Crystal	Case	Functional	Remark	Log10 of the rate constant of the reaction from the adsorbed state in s⁻¹ (250 °C)
amorphous SiO₂ with 4.1 OH per 100 Å² of surface	reaction MoOF4 → MoOF3* + F* (opening one of the surface's Si-O bonds), in-plane cell area 1.45 nm², pressure of the gas 10 Pa	transition-state theory on ωB97M-V//r2SCAN+rVV10	r2SCAN+rVV10 missed its lab check on sticking probabilities; one patch of a glass that a learned potential made; the slab has a lower form; with estimated vibrations	5.5